calcium rhenium oxide CaReO₄ (space group No. 60) / r2SCAN / mean Bader basin volume (Ca) 12.2 Å³ / mean Bader basin volume (Re) 9.9 Å³ / mean Bader basin volume (O) 14.8 Å³
praseodymium magnesium carbide Pr₆Mg₂₃C (space group No. 225) / r2SCAN / elastic constant (C11) 63.0 GPa / elastic constant (C12) 31.7 GPa / elastic constant (C44) 35.6 GPa
zinc titanium tungsten oxide Zn₂TiWO₆ (space group No. 146) / r²SCAN+U shifted to the HSE06 gap / refractive index at 589 nm (across c) 2.05 / refractive index at 589 nm (along c) 2.41
Cl₄F₂NpTl₂ (space group No. 12) / r²SCAN+rVV10 / nearest neighbours (Np–F) 2.09 Å / nearest neighbours (Np–Cl) 2.65 Å / nearest neighbours (Tl–F) 2.79 Å
C₁₅H₈OCl₄ (space group No. 1) / r²SCAN+rVV10 / electron density of states mass 4.0 m_e / effective density of conduction states at 300 K 2e+20 per cm³ / distance to the next conduction band 1.15 eV / hole mass 7.3 m_e / hole density of states mass 5.7 m_e / effective density of valence states at 300 K 3.4e+20 per cm³
Sc6PdPt5 (space group Cmmm) / r2SCAN / unscreened plasma energy of free electrons 6.33 eV / least unscreened plasma energy over polarisations 6.23 eV / lowest plasmon 2.64 eV / width of clear window above plasmon 0.00 eV / plasmonic quality −ε1/ε2 at 633 nm 0.82 / sunlight absorbed by an opaque piece 35 %
BaPdBi2 (space group Cmcm) / r²SCAN+rVV10 / unscreened plasma energy of free electrons 3.54 eV / least unscreened plasma energy over polarisations 2.18 eV / lowest plasmon 10.55 eV / plasmonic quality −ε1/ε2 at 633 nm 0.09 / sunlight absorbed by an opaque piece 46 % / daylight through a 10 nm film 37 %
La4NS3Cl3 (space group P63mc) / r²SCAN shifted to the HSE06 gap / onset of direct absorption at 1 per μm 4.15 eV / calculated onset above band gap 0.11 eV / onset of direct absorption at 10 per μm 4.35 eV / direct absorption at 589 nm 0.00 per μm / efficiency of an ideal solar cell 0.5 μm thick by direct absorption 0.0 %